1T-TiSe2 | optB88-vdW (remark: doubtful: it includes the strain energy of another functional's geometry) | energy of formation -1.2 eV/atom
rhombohedral ScGaAl2O6 in R3 | MACE-MPA-0+D3(BJ) (machine-learned potential) | energy of formation -3.1 eV/atom
2H-BaCoO3 in P63/mmc | AM05 (remark: doubtful: it includes the strain energy of another functional's geometry) | energy of formation -2.0 eV/atom
orthorhombic SnGeO4 in Cmmm | PBE (remark: doubtful: it includes the strain energy of another functional's geometry) | energy of formation -1.6 eV/atom
monoclinic WMoTe4 in C2/m | rev-vdW-DF2 | energy of formation -0.2 eV/atom
cubic AlN in F-43m | PBEsol (remark: doubtful: it includes the strain energy of another functional's geometry) | energy of formation -1.4 eV/atom; vs observed: AlN (P63mc): formation enthalpy -76.47 kcal/mol, or -1.658 eV/atom (single crystal, 298.15 K, direct nitridation calorimetry)
β-GaSe | LDA | energy of formation -0.5 eV/atom; vs observed: GaSe (phase not stated): formation enthalpy -38.5 kcal/mol, or -0.835 eV/atom (298 K)
δ-AuSn | r²SCAN+D3(BJ)-ATM (remark: doubtful: it includes the strain energy of another functional's geometry) | energy of formation -0.1 eV/atom; vs observed: formation enthalpy -30.45 kJ/mol, or -0.1578 eV/atom (Δ, 273 K)
tetragonal BaSrNbTiO6 in P4/nmm | r2SCAN | energy of formation -3.3 eV/atom
pyrite-type PtBi2 in Pa-3 | r2SCAN (remark: doubtful: it includes the strain energy of another functional's geometry) | energy of formation -0.3 eV/atom
γ-CuI in F-43m | r²SCAN+SOC (remark: doubtful: it includes the strain energy of another functional's geometry) | energy of formation -0.3 eV/atom; vs observed: formation enthalpy -67.8 kJ/mol (298.15 K)
CsSb2S4 in P-1 | LDA (remark: doubtful: it includes the strain energy of another functional's geometry) | energy of formation -0.6 eV/atom